Calculated properties

Within DFT-HSE06, Cd<sub>Ga</sub>–Sn<sub>Ga</sub> in hexagonal GaN (charge +1, spin 1/2, about Cs symmetry, nucleus: Cd with 4 N at 2.13 to 2.25 Å, part of the defect, 2.25 Å from the atom with the most spin) (remark: the isotropic part lacks core polarization) is found to have a ¹¹¹Cd principal hyperfine coupling of smallest magnitude of 319 MHz, a middle-magnitude eigenvalue of the ¹¹¹Cd hyperfine tensor A of 470 MHz and a principal component of the ¹¹¹Cd A tensor largest in absolute value of 477 MHz.